At the PET-OMAD-S (machine-learned potential) level, a neutral molybdenum-on-tungsten antisite defect (MoW) (site 1 of 3) in tetragonal MoO12W3 (No. 99) (32 atoms per supercell, pure elements as reference) shows a formation enthalpy of 0.9 eV.
According to PET-OMat-S (machine-learned potential), a neutral germanium-on-silicon antisite defect (GeSi) in tetragonal Ge5Si (No. 119) (in the germanium-rich limit, using a cell of 30 atoms) has a formation enthalpy of 0.0 eV.
According to MACE-MPA-0+D3(BJ) (machine-learned potential), a neutral cadmium monovacancy (VCd) in trigonal Cd3S2Se3TeZn3 (No. 157) (36 atoms per supercell, pure elements as reference) has a formation enthalpy of 2.1 eV.
At the LAK level, a neutral zirconium monovacancy (VZr) in tetragonal HfO8TiZr2 (No. 121) (24 atoms per supercell, pure elements as reference) (remark: doubtful: it includes the strain energy of another functional's geometry) shows a formation enthalpy of 17.5 eV.